{"formula": "a single Pt adatom on V(110)", "xc": "PBEsol", "nearest-neighbor V distance at the lowest-energy site [Å]": 2.38, "height above the topmost atom of the clean surface at the most stable adsorption site [Å]": 1.82, "Bader charge at the preferred adsorption site [e]": -0.95, "magnitude of the adatom's Hirshfeld magnetic moment (spin only) at the lowest-energy site [μB]": 0.00}